{"formula": "intermetallic Sc2Pd9Cu", "sg": "No. 123", "xc": "r2SCAN", "calculated band gap [eV]": 0.0}
{"formula": "La7Br12Cl", "sg": "No. 148", "xc": "r2SCAN+rVV10", "bulk over shear modulus": 1.92, "longitudinal sound speed [km/s]": 3.09, "transverse sound speed [km/s]": 1.71, "mean sound speed [km/s]": 1.91, "Debye temperature [K]": 178, "minimum lattice thermal conductivity [W/(m K)]": 0.35}